First-principles data

With PBEsol (partly with r²SCAN force constants) + T-matrix and Boltzmann transport, we obtain for Ni at an interstitial site (Ni$_{i}$) in zinc-blende Ge$_{0.5}$Si$_{0.5}$ (space group F$\bar{4}$3m, No. 216) (modeled as ordered, uncharged defects at 1E20/cm³) (remark: the same calculation in r2SCAN missed its lab check; the real, disordered material conducts heat much less well; rough, as an atom is too loosely held to be harmonic) a lattice thermal conductivity (LTC) at T = 200 K of 69.0 W m-1 K-1, a lattice thermal conductivity (LTC) at T = 400 K of 38.1 W m-1 K-1 and a lattice thermal conductivity (LTC) at T = 600 K of 27.6 W m-1 K-1. Calculations on a Be-on-Al substitution (Be$_{Al}$) in AlSb (space group F$\bar{4}$3m, No. 216) (defect charge -1, concentration 1e20 cm⁻³, carrier-phonon scattering not included) with r²SCAN + T-matrix and Boltzmann transport (remark: this method missed its lab check on dopants that give free carriers; the defect's scattering is probably a little low) yield a lattice thermal conductivity (LTC) at T = 200 K of 69.7 W m-1 K-1, a lattice thermal conductivity (LTC) at T = 400 K of 34.8 W m-1 K-1 and a lattice thermal conductivity (LTC) at T = 600 K of 22.2 W m-1 K-1. With HSE06 (partly with r²SCAN force constants) + T-matrix and Boltzmann transport, we obtain for a W-on-C substitution (W$_{C}$) in 3C-CSi (space group F$\bar{4}$3m, No. 216) (off-centre W configuration, q = +2, n$_{def}$ = 1 × 10^20 cm^-3, phonon–electron scattering omitted) (remark: the same calculation in r2SCAN missed its lab check on dopants that give free carriers; the defect's scattering is probably a little low; may not be converged in the phonon mesh; from a small supercell, whose images affect the defect strongly) a lattice thermal conductivity (LTC) at T = 200 K of 157 W m-1 K-1, a lattice thermal conductivity (LTC) at T = 400 K of 115 W m-1 K-1 and a lattice thermal conductivity (LTC) at T = 600 K of 91.5 W m-1 K-1. Calculations on an In-on-Al substitution (In$_{Al}$) in zinc-blende AlP (neutral, defect concentration 1 × 10²⁰ cm⁻³) with r²SCAN + T-matrix and Boltzmann transport (remark: this method missed its lab check) yield a lattice thermal conductivity (LTC) at T = 200 K of 64.7 W m-1 K-1, a lattice thermal conductivity (LTC) at T = 400 K of 37.5 W m-1 K-1 and a lattice thermal conductivity (LTC) at T = 600 K of 26.5 W m-1 K-1. With HSE06 (partly with r²SCAN force constants) + T-matrix and Boltzmann transport, we obtain for a B-on-Si substitution (B$_{Si}$) in beta-N$_{4}$Si$_{3}$ (defects of charge -1 at 1×10²⁰ cm⁻³, no scattering by free electrons or holes, mean over crystal directions) (remark: the same calculation in r2SCAN missed its lab check on dopants that give free carriers; the defect's scattering is probably a little low; this method makes the pure crystal's conductivity far too high) a lattice thermal conductivity (LTC) at T = 200 K of 285 W m-1 K-1, a lattice thermal conductivity (LTC) at T = 400 K of 118 W m-1 K-1 and a lattice thermal conductivity (LTC) at T = 600 K of 73.6 W m-1 K-1. Calculations on Y on Ga's site in zinc-blende GaAs (space group F-43m) (neutral, 1e20 defects/cm³) with r²SCAN + T-matrix and Boltzmann transport (remark: this method missed its lab check) yield a lattice thermal conductivity (LTC) at T = 200 K of 29.3 W m-1 K-1, a lattice thermal conductivity (LTC) at T = 400 K of 17.0 W m-1 K-1 and a lattice thermal conductivity (LTC) at T = 600 K of 12.0 W m-1 K-1. With PBEsol (partly with r²SCAN force constants) + T-matrix and Boltzmann transport, we obtain for Bi on Al's site in wurtzite AlN (space group P63mc) (neutral, 1e20 defects/cm³, averaged over directions) (remark: the same calculation in r2SCAN missed its lab check) a lattice thermal conductivity (LTC) at T = 200 K of 104 W m-1 K-1, a lattice thermal conductivity (LTC) at T = 400 K of 76.8 W m-1 K-1 and a lattice thermal conductivity (LTC) at T = 600 K of 59.3 W m-1 K-1. With r²SCAN + T-matrix and Boltzmann transport, we obtain for a Cr-on-B substitution (Cr$_{B}$) in zinc-blende BP (space group F$\bar{4}$3m, No. 216) (charge state +1, 2 unpaired electrons, free-carrier scattering neglected, defect concentration 1 × 10²⁰ cm⁻³) (remark: this method missed its lab check on dopants that give free carriers; leaves out scattering by the defect's spin or reorientation) a lattice thermal conductivity (LTC) at T = 200 K of 236 W m-1 K-1, a lattice thermal conductivity (LTC) at T = 400 K of 115 W m-1 K-1 and a lattice thermal conductivity (LTC) at T = 600 K of 82.7 W m-1 K-1. Calculations on a vacancy on N's site in wurtzite GaN (defects of charge +3 at 1×10²⁰ cm⁻³, no scattering by free electrons or holes, mean over crystal directions) with PBEsol (partly with r²SCAN force constants) + T-matrix and Boltzmann transport (remark: the same calculation in r2SCAN missed its lab check on dopants that give free carriers; the defect's scattering is probably a little low; a lower structure may have been missed; this charge state may not be the stable one) yield a lattice thermal conductivity (LTC) at T = 200 K of 126 W m-1 K-1, a lattice thermal conductivity (LTC) at T = 400 K of 72.5 W m-1 K-1 and a lattice thermal conductivity (LTC) at T = 600 K of 53.3 W m-1 K-1. With PBEsol (partly with r²SCAN force constants) + T-matrix and Boltzmann transport, we obtain for a vacancy on O's site in MgO (space group Fm$\bar{3}$m, No. 225) (defect charge +2, concentration 1e20 cm⁻³, carrier-phonon scattering not included) (remark: the same calculation in r2SCAN missed its lab check on dopants that give free carriers; the defect's scattering is probably a little low; a lower structure may have been missed; this charge state may not be the stable one) a lattice thermal conductivity (LTC) at T = 200 K of 62.0 W m-1 K-1, a lattice thermal conductivity (LTC) at T = 400 K of 32.0 W m-1 K-1 and a lattice thermal conductivity (LTC) at T = 600 K of 21.2 W m-1 K-1. Calculations on a Co-on-B substitution (Co$_{B}$) in zinc-blende BN (charge state -1, 3 unpaired electrons, free-carrier scattering neglected, defect concentration 1 × 10²⁰ cm⁻³) with HSE06 (partly with r²SCAN force constants) + T-matrix and Boltzmann transport (remark: the same calculation in r2SCAN missed its lab check on dopants that give free carriers; the defect's scattering is probably a little low; leaves out scattering by the defect's spin or reorientation) yield a lattice thermal conductivity (LTC) at T = 200 K of 581 W m-1 K-1, a lattice thermal conductivity (LTC) at T = 400 K of 323 W m-1 K-1 and a lattice thermal conductivity (LTC) at T = 600 K of 274 W m-1 K-1. Calculations on a vacancy on In's site in cubic AsIn (space group F$\bar{4}$3m, No. 216) (defect charge -3, concentration 1e20 cm⁻³, carrier-phonon scattering not included) with HSE06 (partly with r²SCAN force constants) + T-matrix and Boltzmann transport (remark: the same calculation in r2SCAN missed its lab check on dopants that give free carriers; the defect's scattering is probably a little low; from a small supercell, whose images affect the defect strongly; a lower structure may have been missed; this charge state may not be the stable one) yield a lattice thermal conductivity (LTC) at T = 200 K of 12.4 W m-1 K-1, a lattice thermal conductivity (LTC) at T = 400 K of 7.70 W m-1 K-1 and a lattice thermal conductivity (LTC) at T = 600 K of 5.70 W m-1 K-1.